Calculated properties

an O vacancy near the interface of SiO2 on Si0.5Ge0.5(001) strained to Si, 1.8 Å into the amorphous SiO2 from interface 1, at a site bonded to 2 Si, Fermi level at the VBM of Si0.5Ge0.5, against O2 molecules
functional: HSE06
remark: one site in one model; not checked against measurements
formation energy, charge state 0: 5.13 eV

atomic hydrogen adsorbed on the Si-terminated (10-12) surface of TaSi2 with 6.5 preadsorbed iodine atoms per nm², 1.53 nm² cell
functional: rev-vdW-DF2
remark: this method missed its lab check on clean surfaces; the surface itself rearranges; the search may have missed a lower arrangement of the layer
reaction energy of formation from gaseous H2: -0.06 eV
coverage-induced change in adsorption energy from the clean surface (positive if weaker): 0.30 eV

interstitial hydrogen near the interface of nitridated SiO2 on 4H-polytype SiC(11-20), 2.3 Å into the amorphous SiO2 from interface 1, bonded to 1 N at charge +1, bonded to 1 Si at charge -1, Fermi level at the VBM of 4H-SiC, against H2 molecules
functional: HISS
remark: one site in one model; its depth differs with its charge; not checked against measurements
formation energy, charge state +1: -1.72 eV
formation energy, charge state -1: 4.56 eV

HCO adsorbed on PF3-precovered Ir(111) with 2.9 PF3 per nm², 1.03 nm² cell
functional: rev-vdW-DF2
remark: this method missed its lab check on clean surfaces
E_f [CH4(g)/H2O(g)/H2(g) reference]: 1.15 eV
coverage-induced change in adsorption energy from the clean surface (positive if weaker): 0.02 eV

interstitial H near the interface of SiO2 on relaxed Si0.75Ge0.25(001), 0.2 Å into the Si0.75Ge0.25 from interface 1, bonded to 2 Si at charge +1, bonded to 1 Si at charge -1, Fermi level at the VBM of Si0.75Ge0.25, against H2 molecules
functional: HSE06
remark: one site in one model; not checked against measurements
formation energy, charge state +1: 0.55 eV
formation energy, charge state 0: 1.45 eV

interstitial Cl in amorphous InGaZnO4 (cooled at 3 K/ps), mean over sites, Fermi level at the conduction band minimum, against ½Cl2
functional: HSE06
remark: a learned potential made the glass; not checked against measurements
formation energy of the defect in the -1 charge state: -0.64 eV

SiH3 adsorbed on Si-terminated NiSi2(111) precovered with 8.7 Cl per nm², 1.15 nm² cell
functional: optB88-vdW//rev-vdW-DF2
remark: the same calculation in rev-vdW-DF2 missed its lab check on clean surfaces; the surface itself rearranges; the layer rearranges into a higher form than its reference, and a lower one may exist; an adsorbed state may be short-lived
formation energy relative to SiH4(g) and H2(g): 0.53 eV
coverage-induced change in adsorption energy from the clean surface (positive if weaker): 1.19 eV

cyclo[CH(SiH)CHCHCHCH] adsorbed on Si/Ti-terminated C54-TiSi2(131) (axes a < b < c)
functional: RPBE//rev-vdW-DF2
remark: the same calculation in rev-vdW-DF2 missed its lab check; some starts fell apart, so it may be short-lived
E_f [SiH4(g)/CH4(g)/H2(g) reference]: 5.68 eV